Simulation summary

According to r2SCAN+rVV10, initially bare a-HfO₂ after replacement of 10.0 O/nm² with F (2 F per O replaced) (surface unit cell of 1.20 nm²) (remark: a rebuilt layer, which a real surface needn't reach; one patch of a glass that a learned potential made; the slab may be too thin) has a valence band edge of the top half of the slab, referenced to the vacuum level of -9.02 eV and a LUMO level of the upper half of the slab relative to vacuum of -4.45 eV.
At the HSE06//r2SCAN+rVV10 level, initially bare MgO(100), after replacing 5.7 O per nm² by 2 F each (1.41 nm² cell) (remark: a rebuilt layer, which a real surface needn't reach) shows a valence band edge of the top half of the slab, referenced to the vacuum level of -6.49 eV and a LUMO level of the upper half of the slab relative to vacuum of -1.18 eV.
According to r2SCAN+rVV10, a reconstruction of the F-bearing fluorinated (101̄0) face of hexagonal wurtzite ZnO, after HF adsorption (0.7 molecules nm⁻²) (surface unit cell of 1.34 nm²) (remark: a rebuilt layer, which a real surface needn't reach) has a valence band edge of the top half of the slab, referenced to the vacuum level of -7.29 eV and a LUMO level of the upper half of the slab relative to vacuum of -5.40 eV.
At the r2SCAN+rVV10 level, hydroxylated β-Ga2O3(010), with 5.8 terminal OH and 5.8 bridging OH per nm², after replacing 2.9 OH per nm² by Cl (1.37 nm² cell) shows a valence band edge of the top half of the slab, referenced to the vacuum level of -7.79 eV and a LUMO level of the upper half of the slab relative to vacuum of -4.34 eV.
At the r2SCAN+rVV10 level, AlN(10-10), with one F on each top Al and one H on each top N, after adsorbing 1.1 HF per nm² (surface unit cell of 0.93 nm²) shows a valence band edge of the top half of the slab, referenced to the vacuum level of -8.56 eV and a LUMO level of the upper half of the slab relative to vacuum of -3.30 eV.
According to HSE06//r2SCAN+rVV10, a rearranged form of bare β-Si3N4(0001), after replacing 1.3 N per nm² by 3 Cl each (1.50 nm² cell) (remark: a rebuilt layer, which a real surface needn't reach) has a valence band edge of the top half of the slab, referenced to the vacuum level of -7.44 eV and a LUMO level of the upper half of the slab relative to vacuum of -3.18 eV.
At the HSE06//r2SCAN+rVV10 level, a reorganized amorphous Al₂O₃ surface with OH termination after HF adsorption to a coverage of 0.9 nm⁻² (surface unit cell of 1.11 nm²) (remark: a rebuilt layer, which a real surface needn't reach; one patch of a glass that a learned potential made) shows a valence band edge of the top half of the slab, referenced to the vacuum level of -6.77 eV and a LUMO level of the upper half of the slab relative to vacuum of -1.48 eV.
According to HSE06//r2SCAN+rVV10, fluorinated rutile SnO2(110), with 4.7 terminal F and 4.7 bridging F per nm², after adsorbing 3.1 HF per nm² (1.29 nm² cell) (remark: a rebuilt layer, which a real surface needn't reach; sensitive to the slab's thickness) has a valence band edge of the top half of the slab, referenced to the vacuum level of -10.65 eV and a LUMO level of the upper half of the slab relative to vacuum of -7.56 eV.
According to r2SCAN+rVV10, initially bare GaN(101̄0) with 1.0 N per nm² removed and 3 Cl put in place of each (surface unit cell of 0.99 nm²) has a valence band edge of the top half of the slab, referenced to the vacuum level of -7.07 eV and a LUMO level of the upper half of the slab relative to vacuum of -4.99 eV.
According to HSE06//r2SCAN+rVV10, Si(100) 2×1 with both atoms of every dimer bearing one Cl, and F in place of 3.4 Cl per nm² (surface unit cell of 1.18 nm²) (remark: r2SCAN+rVV10 missed its lab check on level shifts) has a valence band edge of the top half of the slab, referenced to the vacuum level of -6.77 eV and a LUMO level of the upper half of the slab relative to vacuum of -5.07 eV.
According to r2SCAN+rVV10, a rearranged OH-bearing amorphous InGaZnO₄ slab with 0.9 Br atoms per nm² in place of OH (surface unit cell of 1.16 nm²) (remark: one patch of a glass that a learned potential made) has a valence band edge of the top half of the slab, referenced to the vacuum level of -7.06 eV and a LUMO level of the upper half of the slab relative to vacuum of -4.72 eV.
According to HSE06//r2SCAN+rVV10, initially bare α-MoO3(010), after replacing 0.8 O per nm² by 2 F each (1.29 nm² cell) (remark: the slab may be too thin) has a valence band edge of the top half of the slab, referenced to the vacuum level of -9.76 eV and a LUMO level of the upper half of the slab relative to vacuum of -6.26 eV.
According to HSE06//r2SCAN+rVV10, a rearranged form of amorphous SiO2 with OH (surface unit cell of 1.45 nm²) (remark: one patch of a glass that a learned potential made) has a valence band edge of the top half of the slab, referenced to the vacuum level of -9.01 eV and a LUMO level of the upper half of the slab relative to vacuum of -1.45 eV.
At the HSE06//r2SCAN+rVV10 level, Si0.5Ge0.5(100), with OH on each dimer's Si and H on its Ge, on alternate sides of the row, after replacing 2.4 OH per nm² by F (surface unit cell of 1.23 nm²) (remark: one random arrangement of the alloy; r2SCAN+rVV10 missed its lab check on level shifts) shows a valence band edge of the top half of the slab, referenced to the vacuum level of -5.64 eV and a LUMO level of the upper half of the slab relative to vacuum of -3.92 eV.
According to HSE06//r2SCAN+rVV10, the clean (110) surface of rutile-phase TiO₂ following HF adsorption to a coverage of 1.7 molecules/nm² (surface unit cell of 1.15 nm²) (remark: a rebuilt layer, which a real surface needn't reach; sensitive to the slab's thickness) has a valence band edge of the top half of the slab, referenced to the vacuum level of -8.69 eV and a LUMO level of the upper half of the slab relative to vacuum of -4.81 eV.
At the HSE06//r2SCAN+rVV10 level, hydroxylated bixbyite In2O3(111), with 3.4 bridging OH per nm², after replacing 1.1 OH per nm² by Cl (1.78 nm² cell) shows a valence band edge of the top half of the slab, referenced to the vacuum level of -7.15 eV and a LUMO level of the upper half of the slab relative to vacuum of -4.38 eV.